## Ta3HgP2S2 [P-6m2]
r2SCAN meta-GGA results
volume: 19.0 Å³ per atom

## GaTi4Ge2AsO16 [Pmma]
r2SCAN meta-GGA results
density: 5.12 g/cm³
energy above competing phases: 30 meV/atom
cohesive energy: 5.74 eV/atom

## Ag2HgSiTe2Se2 [C2]
HSE06 hybrid DFT results
calculated least direct gap: 1.01 eV

## beta-vanadyl phosphate
HSE06 hybrid DFT results
calculated least direct gap: 3.36 eV